First-principles data

With BEEF-vdW, we obtain for NbAgCo2Ni2 (Imm2) a density of states N(E) averaged over approximately E_F ± 0.4 eV of 1.052 states/eV per atom, a spin polarization near the Fermi level of -36.90 %, a maximum site-projected spin moment of 0.995 μ_B and an excess enthalpy over a mechanical mixture of F-43m NbAgCo4 and F-43m NbAgNi4 of 15.58 meV per atom.

Calculations on Pb3SnC2Ge2 (Pmm2) with PBEsol yield an average volume per atom of 23.9 Å^3/atom.

Calculations on trigonal Se (P3_121) ((10-10) biaxial strain, ε = -2.25%) with r²SCAN+D3(BJ) yield a strain energy of 3.960 meV per atom and a mean in-plane stress (negative in compression) of -1.010 GPa.

Calculations on CuPdSr2As2 (P-6m2) with HSE06 yield a formation enthalpy of -1.03 eV atom⁻¹.

Calculations on PbCO2Cl (C2/m) ((010) biaxial strain, ε = -1%) with r2SCAN yield a lowest q = 0 optical phonon frequency ν_opt (minus sign if imaginary) of 35.60 cm^-1, a direction-averaged optical dielectric constant of 4.279 and a n_∞ (orientational average) of 2.069.

With r²SCAN+D3(BJ), we obtain for Lu4N2TeSSe (Cm) a formation enthalpy of -2.01 eV atom⁻¹.

With PBEsol, we obtain for LiAl3As2Se2 (P-4m2) a formation enthalpy of -0.73 eV atom⁻¹.

Calculations on HfNb2 (P-62m) with r2SCAN yield a density of states N(E) averaged over approximately E_F ± 0.2 eV of 1.388 states/eV per atom.

With SevenNet-l3i5+D3(BJ) (machine-learned potential), we obtain for BiZnI (Cmcm) (remark: doubtful: it relaxed to a cell whose proportions differ from the given one's by over 8%) an average volume per atom of 35.1 Å^3/atom.

With vdW-DF2, we obtain for MgCdSc8Zr2 (I4/mmm) an average volume per atom of 24.3 Å^3/atom.

Calculations on Zn4Hg3CdTe8 (P3m1) with PET-OMat-S+D3(BJ) (machine-learned potential) yield an elastic modulus C44 of 13.98 GPa, an isotropic Poisson ratio (VRH) of 0.339, a speed of sound (longitudinal, polycrystalline) of 3.123 km/s, a v_t (polycrystal) of 1.541 km/s and a θ_D from elastic constants of 163.1 K.

Calculations on SnZn2AuBa (I4mm) with PBEsol yield a formation enthalpy of -0.47 eV atom⁻¹.

Calculations on RbK5P2 (P3m1) with PBEsol yield a B_0 of 15 GPa.

With HSE06, we obtain for ZnLiAs (R-3m) a theoretical direct gap E_g,dir of 1.682 eV and a hole effective mass (harmonic mean over directions) of 0.228 m₀. As measured, ZnLiAs (F-43m) has a band gap of 1.51 eV.

Calculations on K4H3F (I4/mmm) with r²SCAN+D3(BJ) yield a formation enthalpy of -0.98 eV atom⁻¹.

Calculations on VAgBaKSe4 (I-4) with HSE06 yield a net spin moment of 0.12 μ_B/atom.

With PBEsol, we obtain for GeC (Ama2) an average volume per atom of 15.7 Å^3/atom.

With PBEsol, we obtain for VAg2BaS4 (I222) an average volume per atom of 22.4 Å^3/atom.

Calculations on ZnSn2MgTe4 (C2/m) with r²SCAN+SOC yield a density of states N(E) averaged over approximately E_F ± 0.2 eV of 0.162 states/eV per atom.

With PBEsol, we obtain for NaAgGa2S4 (I-42m) (remark: doubtful) an ε_s of 8.7.

Calculations on Rh2In2Sn (P-3m1) with MS-PBEl yield a density of states N(E) averaged over approximately E_F ± 0.2 eV of 0.430 states/eV per atom.

Calculations on InKSe (Cmcm) with PBEsol yield a modulus of rigidity (Hill average) of 6.83 GPa, a Young's modulus (Voigt–Reuss–Hill average) of 18.99 GPa and an isotropic Poisson ratio (VRH) of 0.390.

Calculations on Mo2WTaSi8 (Pmmm) with LDA yield a density of states N(E) averaged over approximately E_F ± 0.4 eV of 0.221 states/eV per atom.

Calculations on GaZnCa2 (Fm-3m) (in the Ca2AuGa lattice) with WC yield a theoretical electronic band gap of 0.00 eV.